When the reaction H* + H* → H2(g) (recombinative desorption) at the two atoms of the upper terrace's last dimer (Si-H and Ge-H) on H/Si(001)-(2×1) with rebonded SB-type steps (slab model with a 4.73 nm² lateral cell) is calculated with transition-state theory on r2SCAN+rVV10 (remark: this method missed its lab check on barriers), the log10 of the rate constant of crossing the barrier in s⁻¹ (400 °C) is -2.5, the log10 of the rate constant of crossing the barrier in s⁻¹ (600 °C) is 1.2, the log10 of the rate constant of crossing the barrier in s⁻¹ (800 °C) is 3.5 and the log10 of the rate constant of crossing the barrier in s⁻¹ (1000 °C) is 5.1. When the reaction O-H* + O-Ti(OEt)3* → (O)2Ti(OEt)2* + EtOH (later ligand exchange; following O-H* + Ti(OEt)4 → O-Ti(OEt)3* + EtOH; the grafted Ti is bonded to one O of the surface) on OH-functionalized amorphous SiO$_{2}$ (4.1 groups/nm²) (simulation box cross-sectional area: 1.45 nm2) is calculated with transition-state theory on HSE06-D3(BJ)//r2SCAN+rVV10 with a CCSD(T) cluster correction (remark: r2SCAN+rVV10 missed its lab check on barriers; may be largely strain; one patch of a glass that a learned potential made; the products lie above the transition state), the log10 of the rate constant of crossing the barrier in s⁻¹ (100 °C) is 2.8, the log10 of the rate constant of crossing the barrier in s⁻¹ (200 °C) is 4.8, the log10 of the rate constant of crossing the barrier in s⁻¹ (300 °C) is 6.1 and the log10 of the rate constant of crossing the barrier in s⁻¹ (400 °C) is 6.9. When the reaction N-ZrCl2(NH2)* + NH3 → N-ZrCl(NH2)2* + HCl (co-reactant's ligand exchange; following N-H* + ZrCl4 → N-ZrCl3* + HCl and then N-ZrCl3* + NH3 → N-ZrCl2(NH2)* + HCl; the grafted Zr is bonded to one N and three NH2 of the surface) on β-phase Si$_{3}$N$_{4}$(0001) at coverages of 6.0 NH$_{2}$ nm⁻² and 6.0 NH nm⁻² (simulation box cross-sectional area: 1.50 nm2) is calculated with transition-state theory on HSE06-D3(BJ)//r2SCAN+rVV10 (remark: r2SCAN+rVV10 missed its lab check on barriers; the products lie above the transition state), the log10 of the rate constant of crossing the barrier in s⁻¹ (from the adsorbed state, 300 °C) is 3.0 and the log10 of the rate constant of crossing the barrier in s⁻¹ (from the adsorbed state, 400 °C) is 4.1. When the reaction Ge-H* + Si2Cl6 → Ge-Si(SiCl3)Cl2* + HCl (ligand exchange on a hydrogen-ended surface; SiCl3 = trichlorosilyl) on Ge(100)-(2×1):H, one H per surface dimer atom (slab model with a 1.28 nm² lateral cell) is calculated with transition-state theory on HSE06-D3(BJ)//r2SCAN+rVV10 (remark: not checked against measurements), the log10 of the rate constant of crossing the barrier in s⁻¹ (from the adsorbed state, 300 °C) is -1.0 and the log10 of the rate constant of crossing the barrier in s⁻¹ (from the adsorbed state, 400 °C) is 1.1. When the etch step *AlF + *O + HF(g) + HF(g) → *AlF-F + *O-H + HF(g) (HF splitting its H-F bond over AlF and O, with a second HF as the proton's relay) on amorphous Al2O3 with 7.2 F per nm² (at a site with one Al that starts bonded to F at 1.78, O at 1.80, O at 1.88, O at 1.88 and O at 1.88 Å, 1.11 nm² cell) is calculated with transition-state theory on r2SCAN+rVV10 (remark: not checked against measurements; a higher saddle may lie on the way; a lower path may exist; one patch of a glass that a learned potential made; one site of one small amorphous model; the products lie above the transition state; the surface is metastable, as it has a lower form), the log10 of the rate constant of crossing the barrier in s⁻¹ (from the adsorbed state, 25 °C) is 4.2, the log10 of the rate constant of crossing the barrier in s⁻¹ (from the adsorbed state, 250 °C) is 7.8 and the log10 of the rate constant of crossing the barrier in s⁻¹ (from the adsorbed state, 600 °C) is 9.7. When the reaction AlMe3 → AlMe2* + Me* (dissociative adsorption) on bare Cu(100) (1.01 nm² cell) is calculated with transition-state theory on rev-vdW-DF2//r2SCAN+rVV10 (remark: r2SCAN+rVV10 missed its lab check on barriers; the saddle may be that of another motion), the log10 of the rate constant of crossing the barrier in s⁻¹ (from the adsorbed state, 100 °C) is 9.1, the log10 of the rate constant of crossing the barrier in s⁻¹ (from the adsorbed state, 200 °C) is 9.8, the log10 of the rate constant of crossing the barrier in s⁻¹ (from the adsorbed state, 300 °C) is 10.4 and the log10 of the rate constant of crossing the barrier in s⁻¹ (from the adsorbed state, 400 °C) is 10.7. When the reaction Si-H* + La(iPrCp)3 → Si-La(iPrCp)2* + iPrCpH (ligand exchange on a hydrogen-ended surface) on Si(100)-(2×1):H (one H per dimer atom) (simulation box cross-sectional area: 1.18 nm2) is calculated with transition-state theory on HSE06-D3(BJ)//r2SCAN+rVV10 (remark: not checked against measurements; crowded by its periodic images; the products lie above the transition state), the log10 of the rate constant of crossing the barrier in s⁻¹ (from the adsorbed state, 100 °C) is -2.6, the log10 of the rate constant of crossing the barrier in s⁻¹ (from the adsorbed state, 200 °C) is 0.6, the log10 of the rate constant of crossing the barrier in s⁻¹ (from the adsorbed state, 300 °C) is 2.8 and the log10 of the rate constant of crossing the barrier in s⁻¹ (from the adsorbed state, 400 °C) is 4.3. When the etch step Br2(g) → Br (on 1 O) + Br (on 1 Sn) (Br2 breaking its Br-Br bond) on bare rutile SnO2(110) (1.29 nm² cell) is calculated with transition-state theory on RPBE//r2SCAN+rVV10 (remark: not checked against measurements; may be too low, as electrons may enter the slab's coarsely sampled conduction band; sensitive to the slab's thickness), the log10 of the rate constant of crossing the barrier in s⁻¹ (from the adsorbed state, 25 °C) is 2.5 and the log10 of the rate constant of crossing the barrier in s⁻¹ (from the adsorbed state, 250 °C) is 6.7. When the reaction NH2N(CH3)2(g) → NH2* + N(CH3)2* (dissociative adsorption; NH2 goes to the In rest atom and N(CH3)2 to the In adatom) at an adatom and the nearest rest atom (bare In and bare In) on clean (2×2)-reconstructed InN(0001) with indium adatoms (slab model with a 1.30 nm² lateral cell) is calculated with transition-state theory on HSE06-D3(BJ)//r2SCAN+rVV10 (remark: r2SCAN+rVV10 missed its lab check on barriers; its electronic state is in doubt; the surface has already gained unpaired spins), the log10 of the rate constant of crossing the barrier in s⁻¹ (from the adsorbed state, 400 °C) is 5.7, the log10 of the rate constant of crossing the barrier in s⁻¹ (from the adsorbed state, 550 °C) is 7.2 and the log10 of the rate constant of crossing the barrier in s⁻¹ (from the adsorbed state, 700 °C) is 8.2.